O-substituted TiN(100) (2.8 N per nm² replaced, starting from the bare surface), reaction N(surface) + H2O(g) + 1/2 H2(g) → O(surface) + NH3(g), 0.71 nm² cell by RPBE//r2SCAN+rVV10 (remark: not checked against measurements) → average reaction energy from zero to this coverage -0.47 eV, mean energy change of the reaction on going from 1.4 nm⁻² to this coverage -0.40 eV
hexagonal SrRh$_{6}$As$_{4}$ [P-6m2, #187], r2SCAN structure by hybrid DFT (HSE06) → Fermi velocity averaged over the Fermi surface 4.46 ×10⁵ m/s
amorphous Ga-Zn-O with Ga:Zn = 1:2, Ga atom (bonded to 4 O; 3.83 Å from the defect) at an O vacancy holding two H (charge +2; as one H on metal and a hydroxyl; the missing O was bonded to 2 Ga and 1 Zn; nearest metals Ga at 1.8 Å, Ga at 1.9 Å, Zn at 2.3 Å, Zn at 2.7 Å and Zn at 3.6 Å) by HSE06 on r2SCAN geometries (remark: such values missed their lab check; a learned potential made the glass) → ⁷¹Ga C_Q 9.7 MHz
loss of one H atom from adsorbed CH$_{3}$CHC(O)CCHCHC to the Ir(111) surface, leaving CH$_{3}$CC(O)CCHCHC* and H* by harmonic transition-state theory on RPBE//rev-vdW-DF2 → log10 k$_{fwd}$ (s⁻¹) at 200 °C 10.2, log10 k$_{fwd}$ (s⁻¹) at 300 °C 10.8, log10 k$_{fwd}$ (s⁻¹) at 400 °C 11.2, log₁₀(k_−1/s⁻¹), reverse step, per site with θ = 1 for each reacting adsorbate, T = 300 °C 8.9